Calculated properties

Crystal  Space group  Theory  Remark  Energy of mixing from HfZrO4 and ZrSnO4 in the I41/a structure [meV/atom]
HfZr2SnO8  I-4  SevenNet-l3i5 (machine-learned potential)  doubtful: the cell and its end members may not have kept one structure  -1.077